Crystal & Theory & Remark & Result \\
\hline
amorphous Y$_{0.59}$Si$_{0.41}$O$_x$ & r2SCAN+rVV10 & a learned potential made the glass & mass density ρ$_m$ 4.23 g/cm³ \\
amorphous In68Ga32 oxide & r2SCAN+rVV10 & a learned potential made the glass & dens. 6.372 g/cm³; E 104.022 GPa; average cation coordination 5.208; average distance between bonded atoms 2.081 Å; per-atom formation energy -1.838 eV per atom \\
amorphous Al$_{0.61}$Li$_{0.2}$Sr$_{0.19}$O$_x$ & r2SCAN+rVV10 & a learned potential made the glass & dens. 3.243 g/cm³; E 98.735 GPa; average cation coordination 4.654; average distance between bonded atoms 2.047 Å; per-atom formation energy -3.105 eV per atom \\
amorphous Sn$_{0.59}$Mg$_{0.21}$Si$_{0.2}$O$_x$ & r2SCAN+rVV10 & a learned potential made the glass & mass density ρ$_m$ 5.22 g/cm³ \\
amorphous Si$_{0.75}$Al$_{0.15}$Zr$_{0.1}$O$_x$ & r2SCAN+rVV10 & a learned potential made the glass & dens. 2.640 g/cm³; E 76.356 GPa; average cation coordination 4.156; average distance between bonded atoms 1.691 Å; per-atom formation energy -3.046 eV per atom \\
amorphous Y$_{0.29}$Hf$_{0.28}$Al$_{0.25}$La$_{0.18}$O$_x$ & r2SCAN+rVV10 & a learned potential made the glass & mass density ρ$_m$ 6.21 g/cm³ \\
amorphous Zn$_{0.43}$Sn$_{0.4}$Hf$_{0.17}$O$_x$ & r2SCAN+rVV10 & a learned potential made the glass & mass density ρ$_m$ 6.92 g/cm³ \\
amorphous Si$_{0.39}$La$_{0.31}$Zr$_{0.3}$O$_x$ & r2SCAN+rVV10 & a learned potential made the glass & dens. 4.629 g/cm³; E 84.723 GPa; average cation coordination 5.613; average distance between bonded atoms 2.147 Å; per-atom formation energy -3.435 eV per atom \\
amorphous In59Si27Ga14 oxide & r2SCAN+rVV10 & a learned potential made the glass & dens. 5.463 g/cm³; E 84.156 GPa; average cation coordination 5.037; average distance between bonded atoms 2.010 Å; per-atom formation energy -2.160 eV per atom \\
amorphous Ti$_{0.69}$Nb$_{0.19}$Bi$_{0.12}$O$_x$ & r2SCAN+rVV10 & a learned potential made the glass & mass density ρ$_m$ 4.83 g/cm³ \\
amorphous Ni57W43 & r²SCAN & a learned potential made the glass & dens. 14.479 g/cm³; mean coordination 12.308; average distance between bonded atoms 2.629 Å; per-atom formation energy 0.184 eV per atom \\
amorphous Co74B20P6 & r²SCAN & a learned potential made the glass & mass density ρ$_m$ 8.13 g/cm³ \\
amorphous La$_{0.45}$Si$_{0.39}$Al$_{0.16}$O$_x$ & a learned potential & - & dens. 4.416 g/cm³; atomic number density ρ$_0$ 68.333 atoms/nm³; mean coordination of the cations 5.461 \\
amorphous Nb78Ga15Si7 oxide & r2SCAN+rVV10 & a learned potential made the glass & mass density ρ$_m$ 4.22 g/cm³ \\
amorphous Zr$_{0.54}$Ba$_{0.46}$O$_x$ & r2SCAN+rVV10 & a learned potential made the glass & dens. 5.345 g/cm³; E 70.873 GPa; average cation coordination 6.419; average distance between bonded atoms 2.437 Å; per-atom formation energy -3.462 eV per atom \\
amorphous Al$_{0.64}$Ge$_{0.36}$O$_x$ & r2SCAN+rVV10 & a learned potential made the glass & dens. 3.816 g/cm³; E 130.962 GPa; average cation coordination 4.644; average distance between bonded atoms 1.812 Å; per-atom formation energy -2.614 eV per atom \\
amorphous W–Si (44 at.% W and 56 at.% Si) & r²SCAN & a learned potential made the glass & mass density ρ$_m$ 10.8 g/cm³ \\
amorphous Si-La-O-N (cation ratio Si:La = 67:33, N/(N+O) = 0.2) & a learned potential & - & dens. 3.996 g/cm³; atomic number density ρ$_0$ 70.786 atoms/nm³; mean coordination of the cations 5.035 \\
amorphous Bi$_{0.52}$Ta$_{0.48}$O$_x$ & r2SCAN+rVV10 & a learned potential made the glass & dens. 8.317 g/cm³; E 63.602 GPa; average cation coordination 5.706; average distance between bonded atoms 2.150 Å; per-atom formation energy -2.316 eV per atom \\
amorphous Al$_{0.58}$Si$_{0.29}$B$_{0.13}$O$_x$ & r2SCAN+rVV10 & a learned potential made the glass & dens. 2.699 g/cm³; E 97.712 GPa; average cation coordination 4.171; average distance between bonded atoms 1.714 Å; per-atom formation energy -3.012 eV per atom \\
amorphous Ge–As–Se (8 at.% Ge, 49 at.% As and 43 at.% Se) & a learned potential & - & dens. 4.291 g/cm³; atomic number density ρ$_0$ 33.784 atoms/nm³; mean coordination number ⟨r⟩ 2.662 \\
amorphous B$_{0.67}$Ca$_{0.33}$O$_x$ & r2SCAN+rVV10 & a learned potential made the glass & mass density ρ$_m$ 2.60 g/cm³ \\
amorphous Ta$_{0.52}$Ga$_{0.26}$Zn$_{0.22}$O$_x$ & r2SCAN+rVV10 & a learned potential made the glass & mass density ρ$_m$ 6.93 g/cm³ \\
amorphous Si60Al40 oxide & r2SCAN+rVV10 & a learned potential made the glass & mass density ρ$_m$ 2.42 g/cm³ \\
Zr–Cu glass (51 at.% Zr and 49 at.% Cu) & r²SCAN & a learned potential made the glass & dens. 7.359 g/cm³; mean coordination 12.09; average distance between bonded atoms 2.912 Å; per-atom formation energy -0.045 eV per atom \\
W–Al glass (71 at.% W and 29 at.% Al) & r²SCAN & a learned potential made the glass & dens. 14.415 g/cm³; mean coordination 12.447; average distance between bonded atoms 2.831 Å; per-atom formation energy 0.240 eV per atom \\
amorphous Si68Sc14Mg10Al8 oxynitride with 23% N & a learned potential & - & dens. 2.752 g/cm³; atomic number density ρ$_0$ 78.595 atoms/nm³; mean coordination of the cations 4.313 \\
amorphous Si-Ti-O-N (cation ratio Si:Ti = 91:9, N/(N+O) = 0.37) & a learned potential & - & dens. 2.654 g/cm³; atomic number density ρ$_0$ 77.238 atoms/nm³; mean coordination of the cations 4.045 \\
amorphous Si75Zr16P9 oxide & r2SCAN+rVV10 & a learned potential made the glass & dens. 2.606 g/cm³; E 62.897 GPa; average cation coordination 4.204; average distance between bonded atoms 1.694 Å; per-atom formation energy -3.003 eV per atom \\
Co–Fe–Si–B glass (42 at.% Co, 23 at.% Fe, 14 at.% Si and 21 at.% B) & r²SCAN & a learned potential made the glass & mass density ρ$_m$ 7.29 g/cm³ \\
amorphous Al$_{0.4}$Zn$_{0.37}$Si$_{0.23}$O$_x$ & r2SCAN+rVV10 & a learned potential made the glass & dens. 3.688 g/cm³; E 103.720 GPa; average cation coordination 4.260; average distance between bonded atoms 1.831 Å; per-atom formation energy -2.644 eV per atom \\
amorphous Y93Hf7 oxide & r2SCAN+rVV10 & a learned potential made the glass & mass density ρ$_m$ 5.50 g/cm³ \\